First-principles data

| Formula | Space group | System | Functional | 1D u_rms(Ge) at 298 K (r2SCAN) [Å] |
|---|---|---|---|---|
| LaRe4Ge2 | Cmmm | element: Ge | r2SCAN, harmonic | 0.063 |